Calculated properties

Cs2U2O7 in C2/m, neutral U vacancy, 33-atom cell
functional: DFT-PBEsol
largest displacement magnitude among host-lattice atoms: 2.306 Å

InAl3As4 in I212121, orthorhombic, neutral lithium at an interstitial site (Li_i), 32-atom cell
functional: DFT-r2SCAN
largest displacement magnitude among host-lattice atoms: 0.095 Å

Ta6NbMo in Cmmm, neutral C interstitial, 32-atom cell
functional: DFT-r2SCAN
largest displacement magnitude among host-lattice atoms: 0.345 Å

SrSbAsO6 in P312, trigonal, neutral hydrogen at an interstitial site (H_i), 27-atom cell
functional: DFT-HSE06
largest displacement magnitude among host-lattice atoms: 0.680 Å

Ba3LaFe2O9 in P-3m1, trigonal, neutral missing oxygen atom (v_O) (5-fold site), 30-atom cell
functional: DFT-PBEsol
largest displacement magnitude among host-lattice atoms: 0.175 Å

alpha-Al, neutral nitrogen at an interstitial site (N_i), 27-atom cell
functional: DFT-r2SCAN
largest displacement magnitude among host-lattice atoms: 0.119 Å

CdSn3Zn2O6 in Cm, monoclinic, neutral fluorine at an interstitial site (F_i), 24-atom cell
functional: rVV10
largest displacement magnitude among host-lattice atoms: 0.169 Å

Pd7Ag in Fm-3m, cubic, neutral helium at an interstitial site (He_i), 32-atom cell
functional: DFT-r2SCAN
largest displacement magnitude among host-lattice atoms: 0.234 Å

Ti5NbC2N4 in P3m1, trigonal, neutral missing carbon atom (v_C) (site 2 of 2), 48-atom cell
functional: DFT-r2SCAN
remark: doubtful: the cells may differ in a second way, such as a distortion that only some of them made, so their differences needn't come from the stated change
largest displacement magnitude among host-lattice atoms: 0.109 Å

Mn3Zn2Ga2 in C2/m, monoclinic, neutral helium at an interstitial site (He_i), 28-atom cell
functional: DFT-PBEsol
largest displacement magnitude among host-lattice atoms: 0.577 Å

AuAg2GeSe4 in I-4, neutral He interstitial, 32-atom cell
functional: DFT-r2SCAN
remark: doubtful: the cells may differ in a second way, such as a distortion that only some of them made, so their differences needn't come from the stated change
largest displacement magnitude among host-lattice atoms: 0.480 Å

Hf2Ta3VC6 in C2/m, neutral B interstitial, 36-atom cell
functional: DFT-r2SCAN
largest displacement magnitude among host-lattice atoms: 0.551 Å

hexagonal LaH3O3 in P63/m, neutral Li interstitial, 28-atom cell
functional: DFT-HSE06
largest displacement magnitude among host-lattice atoms: 1.228 Å

Ga6Al2NP7 in Cm, monoclinic, neutral aluminum self-interstitial (Al_i), 48-atom cell
functional: DFT-r2SCAN
largest displacement magnitude among host-lattice atoms: 0.179 Å

CaInAlS4 in Cmcm, orthorhombic, neutral hydrogen at an interstitial site (H_i), 28-atom cell
functional: DFT-r2SCAN
largest displacement magnitude among host-lattice atoms: 0.746 Å

CdZn5S5Se in Cm, neutral S interstitial, 36-atom cell
functional: DFT-HSE06
largest displacement magnitude among host-lattice atoms: 1.074 Å

Lu2O2Se in P63/mmc, hexagonal, neutral copper at an interstitial site (Cu_i), 30-atom cell
functional: DFT-r2SCAN
largest displacement magnitude among host-lattice atoms: 0.125 Å

Mn2ZnGa in P4/mmm, tetragonal, neutral boron at an interstitial site (B_i), 32-atom cell
functional: DFT-r2SCAN
largest displacement magnitude among host-lattice atoms: 0.208 Å

Y8GaTe4S3 in R-3m, rhombohedral, neutral nitrogen at an interstitial site (N_i), 32-atom cell
functional: DFT-r2SCAN
largest displacement magnitude among host-lattice atoms: 0.488 Å

KCrSeTe in R3m, rhombohedral, neutral hydrogen at an interstitial site (H_i), 28-atom cell
functional: DFT-r2SCAN
largest displacement magnitude among host-lattice atoms: 0.259 Å

RuCuZn2 in C2/m, monoclinic, neutral oxygen at an interstitial site (O_i), 36-atom cell
functional: DFT-r2SCAN
largest displacement magnitude among host-lattice atoms: 0.245 Å

CuInW2O8 in P2, neutral W interstitial, 24-atom cell
functional: DFT-HSE06
largest displacement magnitude among host-lattice atoms: 1.901 Å

ZrBr2I2 in C2/c, monoclinic, neutral missing zirconium atom (v_Zr), 30-atom cell
functional: rVV10
largest displacement magnitude among host-lattice atoms: 2.292 Å

BaZnGa in Pnma, neutral Zn interstitial, 24-atom cell
functional: DFT-r2SCAN
largest displacement magnitude among host-lattice atoms: 1.499 Å